C15 ZrV2, Sc-on-Zr substitution, 1 out of 8 | PBEsol (remark: doubtful) | DOS near E_F (about ±0.4 eV) 1.790 states/eV per atom
CSi5 [P3m1] | PBEsol | DOS near E_F (about ±0.4 eV) 0.137 states/eV per atom